Relaxed structures from a DFT study of La on Ca's site next to O on F's site in CaF2 (Fm-3m)

They can include metastable forms, forms that only their symmetry keeps from distorting, and reference structures, such as a clean host or a free molecule. Many lattices were held, and may come from another functional. Learned potentials proposed many of the starting structures, and made any amorphous part.

A supercell with the defect (23 Ca, 47 F, 1 La and 1 O atoms), relaxed in r2SCAN:
72
Lattice="2.7193 5.4386 8.1578 -5.4386 -2.7193 8.1578 10.8771 -2.7193 2.7193" pbc="T T T"
Ca 2.703 0.013 2.725
F 9.518 -1.357 4.029
F -1.374 -1.356 4.08
F 1.357 -1.357 4.084
F 6.794 -1.353 4.096
F 4.071 -1.339 4.094
F 1.36 1.379 4.08
F 4.075 1.36 4.087
Ca 8.163 -2.773 5.379
Ca 2.702 -2.701 5.445
Ca 5.414 0.014 5.433
Ca 2.721 2.723 5.442
Ca -0.014 0.015 5.5
F 9.555 -1.398 6.655
F -1.351 -1.442 6.804
F 1.369 -1.366 6.822
F 4.083 -1.356 6.805
F 6.786 -1.409 6.778
F 1.441 1.349 6.803
F 4.108 1.366 6.812
F 6.781 1.376 6.782
Ca -2.643 0.014 8.13
Ca -0.012 2.645 8.13
Ca 5.402 -2.753 8.155
Ca -0.001 -2.721 8.172
La 8.251 -0.092 8.24
Ca 2.723 0.003 8.172
Ca 5.415 2.745 8.167
F 4.076 -4.076 9.506
F 6.801 -4.073 9.497
F 1.362 -4.043 9.531
F -4.069 -1.365 9.501
F -1.35 -1.366 9.532
F 1.35 -1.35 9.531
F 4.048 -1.357 9.53
F 6.669 -1.391 9.549
O 9.511 -1.351 9.497
F 1.37 1.354 9.532
F 4.083 1.367 9.534
F 12.236 1.361 9.498
F 9.548 1.489 9.548
F 1.364 4.067 9.501
F 4.073 4.088 9.525
F 6.789 4.074 9.534
F -1.351 1.35 9.591
F 6.785 1.376 9.568
Ca 2.71 -2.708 10.88
Ca -0.001 0.002 10.889
Ca 5.392 0.009 10.92
Ca 2.708 2.737 10.883
Ca 8.15 2.767 10.92
F 1.36 -1.358 12.249
F 6.813 -1.34 12.216
F 9.502 1.349 12.215
F 1.359 1.363 12.244
F 6.78 1.377 12.249
F 4.07 -1.356 12.253
F -1.356 1.36 12.267
F 4.063 1.372 12.252
Ca 5.494 -2.723 13.537
Ca 2.707 0.025 13.591
Ca 8.164 -0.004 13.592
Ca -0.002 2.72 13.6
F 6.805 -1.35 14.94
F 4.133 -1.344 14.936
F 6.792 1.37 14.947
F 9.508 1.352 14.94
F 1.358 1.334 14.97
F -1.362 1.363 14.969
F 4.075 1.353 14.964
Ca 5.474 0.038 16.313
Ca 8.16 0 19.024

A supercell with the defect (23 Ca, 47 F, 1 La and 1 O atoms), relaxed in HSE06:
72
Lattice="2.7193 5.4386 8.1578 -5.4386 -2.7193 8.1578 10.8771 -2.7193 2.7193" pbc="T T T"
Ca 2.703 0.013 2.725
F 9.519 -1.359 4.027
F -1.375 -1.358 4.081
F 1.357 -1.355 4.085
F 6.794 -1.351 4.096
F 4.069 -1.339 4.093
F 1.359 1.377 4.08
F 4.076 1.362 4.087
Ca 8.164 -2.774 5.379
Ca 2.7 -2.699 5.444
Ca 5.415 0.015 5.434
Ca 2.722 2.722 5.442
Ca -0.016 0.017 5.503
F 9.552 -1.392 6.658
F -1.349 -1.443 6.804
F 1.368 -1.366 6.822
F 4.086 -1.354 6.804
F 6.791 -1.405 6.784
F 1.443 1.35 6.803
F 4.108 1.364 6.813
F 6.785 1.374 6.785
Ca -2.639 0.015 8.128
Ca -0.014 2.64 8.127
Ca 5.403 -2.753 8.155
Ca -0.001 -2.721 8.173
La 8.255 -0.096 8.243
Ca 2.722 0.003 8.173
Ca 5.416 2.743 8.167
F 4.076 -4.076 9.505
F 6.801 -4.075 9.497
F 1.359 -4.043 9.53
F -4.066 -1.363 9.5
F -1.35 -1.368 9.533
F 4.044 -1.358 9.53
F 6.673 -1.385 9.544
F 1.35 -1.349 9.531
O 9.509 -1.349 9.496
F 1.37 1.352 9.532
F 4.086 1.37 9.534
F 12.234 1.358 9.498
F 9.543 1.487 9.543
F 1.365 4.068 9.501
F 4.073 4.087 9.525
F 6.79 4.074 9.533
F -1.349 1.35 9.594
F 6.79 1.37 9.561
Ca 2.709 -2.707 10.88
Ca 0 0.002 10.89
Ca 5.392 0.01 10.919
Ca 2.708 2.737 10.883
Ca 8.149 2.768 10.919
F 1.359 -1.357 12.249
F 6.811 -1.341 12.215
F 9.5 1.348 12.214
F 1.36 1.364 12.245
F 6.778 1.38 12.248
F 4.072 -1.354 12.254
F -1.357 1.359 12.269
F 4.06 1.371 12.252
Ca 5.495 -2.724 13.536
Ca 2.706 0.025 13.592
Ca 8.164 -0.004 13.592
Ca -0.001 2.718 13.6
F 4.126 -1.351 14.942
F 6.806 -1.348 14.939
F 6.79 1.371 14.946
F 9.509 1.354 14.939
F 1.357 1.331 14.971
F -1.361 1.362 14.97
F 4.075 1.355 14.963
Ca 5.473 0.038 16.312
Ca -2.716 2.717 16.304

A supercell with the defect (23 Ca, 47 F, 1 La and 1 O atoms), relaxed in PBEsol:
72
Lattice="2.7193 5.4386 8.1578 -5.4386 -2.7193 8.1578 10.8771 -2.7193 2.7193" pbc="T T T"
Ca 2.702 0.014 2.725
F 9.517 -1.358 4.03
F -1.376 -1.357 4.08
F 1.359 -1.357 4.083
F 6.794 -1.353 4.096
F 4.071 -1.34 4.094
F 1.359 1.379 4.08
F 4.077 1.361 4.087
Ca 8.164 -2.774 5.379
Ca 2.701 -2.699 5.445
Ca 5.415 0.014 5.433
Ca 2.72 2.724 5.442
Ca -0.019 0.021 5.505
F 9.551 -1.392 6.663
F -1.349 -1.439 6.803
F 1.368 -1.365 6.821
F 4.086 -1.355 6.805
F 6.791 -1.406 6.784
F 1.44 1.351 6.804
F 4.108 1.365 6.812
F 6.786 1.373 6.785
Ca -2.638 0.019 8.125
Ca -0.018 2.64 8.125
Ca 5.404 -2.753 8.155
Ca -0.001 -2.721 8.173
La 8.25 -0.091 8.238
Ca 2.723 0.002 8.173
Ca 5.415 2.744 8.167
F 4.077 -4.076 9.505
F 6.8 -4.074 9.497
F 1.361 -4.046 9.531
F -4.069 -1.364 9.503
F -1.351 -1.367 9.53
F 4.048 -1.359 9.531
F 6.678 -1.385 9.543
O 9.51 -1.351 9.497
F 1.352 -1.35 9.532
F 1.368 1.353 9.531
F 4.086 1.368 9.534
F 12.234 1.36 9.497
F 9.544 1.482 9.543
F 1.365 4.071 9.503
F 4.073 4.086 9.523
F 6.791 4.073 9.534
F -1.351 1.352 9.591
F 6.79 1.369 9.563
Ca 2.71 -2.709 10.881
Ca -0.001 0.002 10.888
Ca 5.394 0.009 10.92
Ca 2.707 2.738 10.883
Ca 8.15 2.766 10.92
F 1.36 -1.359 12.249
F 6.81 -1.341 12.214
F 9.5 1.349 12.214
F 1.36 1.363 12.245
F 6.78 1.38 12.249
F 4.073 -1.354 12.254
F -1.358 1.36 12.266
F 4.061 1.369 12.252
Ca 5.495 -2.724 13.537
Ca 2.706 0.025 13.591
Ca 8.163 -0.003 13.591
Ca -0.002 2.72 13.6
F 4.127 -1.351 14.942
F 6.805 -1.348 14.939
F 6.79 1.37 14.948
F 9.507 1.354 14.938
F 1.357 1.333 14.97
F -1.361 1.363 14.97
F 4.076 1.354 14.963
Ca 5.474 0.037 16.313
Ca -2.718 2.719 16.305

A supercell with the defect (23 Ca, 47 F, 1 La and 1 O atoms), relaxed in RPBE:
72
Lattice="2.7193 5.4386 8.1578 -5.4386 -2.7193 8.1578 10.8771 -2.7193 2.7193" pbc="T T T"
Ca 2.702 0.015 2.726
F 9.518 -1.359 4.029
F -1.376 -1.357 4.08
F 1.355 -1.353 4.085
F 6.795 -1.352 4.097
F 4.069 -1.339 4.095
F 1.358 1.378 4.08
F 4.077 1.362 4.088
Ca 8.163 -2.775 5.377
Ca 2.7 -2.698 5.445
Ca 5.417 0.013 5.436
Ca 2.721 2.723 5.442
Ca -0.018 0.02 5.501
F 9.556 -1.397 6.657
F -1.349 -1.438 6.802
F 1.367 -1.365 6.822
F 4.086 -1.354 6.806
F 6.79 -1.409 6.781
F 1.439 1.351 6.802
F 4.108 1.364 6.813
F 6.788 1.371 6.79
Ca -2.64 0.018 8.125
Ca -0.016 2.642 8.125
Ca 5.403 -2.753 8.154
Ca -0.001 -2.721 8.173
La 8.255 -0.095 8.241
Ca 2.723 0.003 8.173
Ca 5.417 2.742 8.169
F 4.077 -4.075 9.506
F 6.801 -4.074 9.497
F 1.36 -4.045 9.53
F -4.066 -1.361 9.497
F -1.352 -1.367 9.532
F 4.047 -1.358 9.53
F 6.674 -1.39 9.548
O 9.511 -1.352 9.497
F 1.351 -1.349 9.532
F 1.369 1.353 9.532
F 4.085 1.369 9.535
F 12.233 1.359 9.497
F 9.549 1.486 9.547
F 1.362 4.067 9.498
F 4.072 4.087 9.526
F 6.79 4.074 9.535
F -1.35 1.351 9.589
F 6.788 1.371 9.564
Ca 2.71 -2.709 10.881
Ca 0 0.002 10.89
Ca 5.393 0.01 10.92
Ca 2.706 2.738 10.883
Ca 8.149 2.767 10.92
F 6.813 -1.34 12.213
F 9.499 1.347 12.212
F 1.359 1.363 12.245
F 6.779 1.38 12.249
F 1.36 -1.359 12.251
F 4.073 -1.355 12.255
F -1.359 1.361 12.266
F 4.06 1.371 12.253
Ca 5.496 -2.723 13.535
Ca 2.707 0.023 13.594
Ca 8.162 -0.003 13.59
Ca -0.002 2.719 13.6
F 4.129 -1.35 14.938
F 6.805 -1.349 14.939
F 6.79 1.37 14.944
F 9.508 1.354 14.939
F 1.357 1.332 14.971
F -1.361 1.363 14.969
F 4.075 1.354 14.964
Ca 5.474 0.037 16.311
Ca -2.717 2.718 16.304
